Simulation summary

Crystal & Case & Theory & Remark & Energy of H addition to the stoichiometric interface, relative to H2 at 0 K, uncorrected [eV per H added] \\
\hline
(001)-oriented polar orthorhombic Hf0.5Zr0.5O2 film (space group Pca2_1) between two short-circuited RuAl(110) electrodes & d = 8 cation planes, ordered, CsCl-type RuAl strained to the film, ideal abrupt interfaces, one domain, P counted from cubic fluorite, top-interface coverage of 1/2 added H per outermost cation, polarized away from the top interface & PBEsol on r2SCAN+rVV10 geometries & not checked against measurements; includes any change in the interface's reconstruction & -0.69 \\
Pt(111)/wz-AlN(0001)/Pt(111) heterostructure under short-circuit conditions & 8 cation planes thick, fcc Pt strained to fit the film, abrupt single-domain model, with 1/3 H added for each outermost cation at its top interface, polarized toward the top interface & PBEsol on r2SCAN+rVV10 geometries & not checked against measurements; an electrode reconstructed; an electrode reconstructed in the reference capacitor; includes any change in the interface's reconstruction & 0.05 \\